Simulation summary

Q: What does r2SCAN meta-GGA give for Cl segregated at the Σ5 (310)[001] symmetric tilt grain boundary in fcc Ir (Ir substitutional site, 0.2 Å off the boundary plane, 1 solute/0.94 nm²) (remark: this method missed its lab check)?
A: The segregation energy ΔE_seg from a bulk Ir substitutional site (negative if bound) is -2.01 eV.